Calculations on the gas-phase dissociation Ru(C4H6)(CO)3⁻ (rearranged) → Ru(C4H6)(CO)2⁻ + CO (ligand: butadiene) with ωB97M-V//ωB97X-D3(BJ) (remark: not checked against measurements) yield a dissociation energy at 0 K of 0.72 eV.
With ωB97M-V//ωB97X-D3(BJ), we obtain for the gas-phase dissociation HfI(NMe2)⁺ → Hf(NMe2)⁺ + I (remark: not checked against measurements) a dissociation energy at 0 K of 2.90 eV.